First-principles data

We ran r²SCAN on Ga on Ir's site in fcc Ir [Fm-3m] (remark: the same calculation in PBEsol missed its lab check) and found that its relaxation volume is -0.1 Å^3, its slope of the defect formation energy versus biaxial strain in the (111) plane (tensile positive) is 2 meV/% and its strain derivative of the defect formation energy under uniaxial tension along [100] is 1 meV/%. When a Pd-on-Si substitution in zinc-blende SiGe (an ordered alloy, in its lowest form at each charge) is calculated with HSE06 (remark: the spin is unsure; not checked against measurements), the trace of the relaxation volume tensor for q = -1, E_F at the VBM is 0.8 Å^3, the relaxation volume ΔV_rel of the -1 charge state, Fermi energy at the conduction band edge is 3.6 Å^3, the minimum dE_f/dε over defect orientations for biaxial tensile strain in the (001) plane, q = -1, E_F at the VBM is -123 meV/%, the upper bound over defect orientations of the formation energy change per unit tensile biaxial strain in the (001) plane, charge -1, Fermi level at VBM is 53 meV/%, the dE_f/dε for uniaxial stress ∥ [110] (ε > 0 in tension, q = -1, E_F = E_VBM, min. over orientations) is -111 meV/% and the max. dE_f/dε over orientations (uniaxial stress ∥ [110], tensile ε > 0, q = -1, E_F = E_VBM) is 26 meV/%.